First-principles data

| formula | space group | case | functional | remark | result |
|---|---|---|---|---|---|
| monoclinic Al2GaSe3 | #12 | - | MGGAC | - | mh* (harmonic average over directions) 1.113 m0 |
| hexagonal Ga4SiC4 | #186 | ε_biax = +1.5% in the (0001) plane, all other strains zero | PBEsol | - | mh* (harmonic average over directions) 0.467 m0; average in-plane stress (σxx + σyy)/2 (tensile > 0) 6.508 GPa |
| orthorhombic C6H11NO2 | #33 | pressurized to 2 GPa | rVV10 | - | mh* (harmonic average over directions) 2.003 m0 |
| orthorhombic Ga5AlP2As4 | #25 | shear strain of +3.6% between the [010] and [001] directions | r2SCAN | - | mh* (harmonic average over directions) 0.195 m0; energy relative to the unstrained structure 5.627 meV atom⁻¹; shear stress component 2.278 GPa |
| monoclinic Li2CdSiS2Se2 | #9 | ε_biax = +1.5% in the (001) plane, all other strains zero | r2SCAN | - | mh* (harmonic average over directions) 0.902 m0; energy relative to the unstrained structure 2.786 meV atom⁻¹; average in-plane stress (σxx + σyy)/2 (tensile > 0) 1.421 GPa |
| monoclinic NaO2Cl | #15 | - | r2SCAN | - | mh* (harmonic average over directions) 4.585 m0 |
| orthorhombic FrRbMnF5 | #47 | - | r²SCAN+rVV10 | doubtful | mh* (harmonic average over directions) 2.625 m0 |
| tetragonal SrCuSF | #129 | - | PBEsol | doubtful | mh* (harmonic average over directions) 0.849 m0 |